First-principles data

According to rev-vdW-DF2, the reaction SiI3OCH3* → SiI2OCH3* + I* on Si-terminated HfSi(210) (axes b < c < a) (remark: it probably has a faster way to split) has a transition-state Si–I bond length for the bond being broken of 3.70 Å, a magnitude of the imaginary frequency at the transition state in the rigid-slab approximation of 57 1/cm, a total net Bader charge of the adsorbed species in the TS geometry of -0.95 e and a ZPE(TS) − ZPE(reactant state) of -0.01 eV.